Simulation summary

Compound, Space group, System, Functional, Remark, Highest-frequency Γ mode without LO–TO splitting [cm-1]
ScNbO4, Cmmm, +0.8% uniaxial strain along [100], PBEsol, without LO-TO splitting, 784
trigonal Bi1 Ga1 O6 S1, #149, -, PBEsol, without LO-TO splitting, 730